First-principles data

## zinc beryllium selenide (Zn₃BeSe₄) (I4̄2m, no. 121)
LDA results
bulk modulus: 74 GPa

## barium nitridoborate (Ba₃B₂N₄) (P2₁2₁2₁, no. 19)
r2SCAN+rVV10 results
bulk modulus: 62 GPa

## Pt6ZnSb (Fm-3m)
r²SCAN results
bulk modulus: 224 GPa

## MgZnFe₂Ti₂(PO₄)₆ (R3, no. 146)
r2SCAN+U results
bulk modulus: 142 GPa

## Cu₂HgSiSe₃S (Pmn2₁, no. 31)
r2SCAN+rVV10 results
bulk modulus: 72 GPa

## Mn3Fe5 (Cmmm)
r²SCAN results
bulk modulus: 121 GPa

## Cu₂GeSeS₂ (Imm2, no. 44)
r2SCAN+rVV10 results
bulk modulus: 80 GPa

## cerium cobalt antimonide (CeCoSb₂) (P4/nmm, no. 129)
r²SCAN results
bulk modulus: 50 GPa

## Mg2Al2Se3S2 (P-3m1)
r2SCAN+rVV10 results
bulk modulus: 41 GPa

## SrPtIn₆ intermetallic (P4/mmm, no. 123)
r2SCAN+rVV10 results
bulk modulus: 62 GPa

## LiZr₂(AsO₄)₃ (R3̄c, no. 167)
r2SCAN+rVV10 results
bulk modulus: 74 GPa

## Hf₄BN₃ (C2/m, no. 12)
r²SCAN results
bulk modulus: 249 GPa

## La₃Nd₂Sn₄ intermetallic (P2₁/c, no. 14)
r2SCAN+rVV10 results
bulk modulus: 56 GPa

## MoZn7 (Fm-3m)
r²SCAN results
bulk modulus: 118 GPa

## Zr15SiO32 (P1)
r²SCAN results
bulk modulus: 189 GPa

## K₅Br₄Cl (I4/m, no. 87)
r2SCAN+rVV10 results
bulk modulus: 18 GPa